Computed values

Pca2_1 ZrO2 (010) slab in vacuum (6 cation layers), polar axis [001], H2O-covered surfaces (4 H2O/27 Å² each)
functional: r2SCAN+rVV10
remark: not checked against measurements
mean net charge (Bader) on surface H2O with no bonded cation neighbours: 0.00 e

unsupported (110) thin film of I41/amd anatase TiO2 with a thickness of 12 metal-atom layers, double-sided H2O adsorption, 3 per side per 25 Å² cell
functional: r2SCAN+rVV10
remark: not checked against measurements; some molecules are loosely bound and turn easily; sensitive to the arrangement of H
mean Bader charge of H2O bound to no cations (at the face with the higher vacuum level): 0.01 e
average bond length of 1-fold cation-coordinated H2O at the termination with the higher vacuum level: 2.11 Å
mean net charge per H2O from Bader analysis (bound to 1 cation, higher-vacuum-level face): 0.03 e